Within r2SCAN meta-GGA, a sheet of Pt₄S₂Se₃Te₃ [Cm] (2-layer slab) is found to have a calculated band gap of 0.00 eV.
Within DFT (PBEsol), a (001) film of Rh₂CoTe₄ (≈12-Å-thick layer with the outermost Te substituted by Se, indices in the ordered crystal's lattice basis) is found to have a calculated band gap of 0.00 eV.
Within TM, As₂SSe₂ [R3̄m] is found to have a calculated band gap of 0.56 eV. In the lab, As2SSe2 (amorphous) shows an optical gap of 1.94 eV.
LuCuO2 [R-3m] was studied in DFT (PBEsol), where its calculated band gap equals 2.45 eV.
the ZnCdMg₂Se₄(0 1 0) surface [Cm] (10.4 Å thick film) was studied in HISS, where its calculated band gap equals 3.46 eV.
the GaIrTiMg(1 1 0) surface [F4̄3m] (10.9 Å thick film) was studied in HSEsol+SOC, where its calculated band gap equals 0.00 eV.
Within HSE03, the Ga₂InBAs₄(112̄0) surface [R3m] (7.8 Å thick film) is found to have a calculated band gap of 1.25 eV.
Within rMS-RPBEl, NpOI [P4/nmm] (remark: doubtful) is found to have a calculated band gap of 0.00 eV.
the CdPb₃S₂Se₂(101̄0) surface [R3̄m] (3.6 Å thick film) was studied in HSE06 hybrid DFT, where its calculated band gap equals 0.75 eV.
the Rh₂TaMg(1 0 0) surface [I4/mmm] (4.2 Å thick film) was studied in HSE06 hybrid DFT, where its calculated band gap equals 0.00 eV.
Within r2SCAN+rVV10, the (001) surface of Nb2O2F3 [C2/c] (5.4 Å film) is found to have a calculated band gap of 0.00 eV.
Within r2SCAN+D3(BJ), a sheet of ScSb₃Se₄Te₂ [Cm] (2-layer slab) is found to have a calculated band gap of 0.19 eV.
the Pd₆Ca₂Si(0001) surface [R3̄m] (10.1 Å thick film) was studied in HISS, where its calculated band gap equals 0.00 eV.
A sheet of ZrSSe [Pmn2₁] (1-layer-thick film) was studied in TASK, where its calculated band gap equals 1.53 eV. Experimentally, ZrSSe (P-3m1) has a band gap of 1.46 eV (single crystal, n-type, approximate).
KMgCsTe₂ [C2/m] was studied in HSE06 hybrid DFT, where its calculated band gap equals 2.34 eV.
Cu₂BaSi [C2/m] was studied in r2SCAN meta-GGA, where its calculated band gap equals 0.00 eV.
Within HSE06 hybrid DFT, the Al₁₂Si(0 0 1) surface [Im3̄] (3.8 Å thick film) is found to have a calculated band gap of 0.00 eV.
Within HSE06 hybrid DFT, a (110) film of Co₂NbMg (roughly 9 angstroms thick) is found to have a calculated band gap of 0.00 eV.
WTe2 [P-6m2] was studied in r2SCAN+rVV10, where its calculated band gap equals 1.09 eV. Measurements on WTe2 (1T', 6-layer polytype) find a band gap of 0.06 eV (quantum spin Hall monolayer on bilayer graphene/6H-SiC, scanning tunneling spectroscopy).
Within HSE06 hybrid DFT, the Pd₂Ta(0 0 1) surface [I4/mmm] (16.7 Å thick film) is found to have a calculated band gap of 0.00 eV.
SnAs [P6₃/mmc] was studied in HSE06 hybrid DFT, where its calculated band gap equals 0.00 eV.
KNi2Te2 [Fmmm] was studied in HSE06 hybrid DFT (remark: doubtful: it relaxed to a cell whose proportions differ from the given one's by over 8%), where its calculated band gap equals 0.00 eV.
Within HSE12+SOC, PtLa₂N₂ [I4/mmm] is found to have a calculated band gap of 0.19 eV.
Within SG4, NbW3S6Se2 [Amm2] is found to have a calculated band gap of 0.00 eV.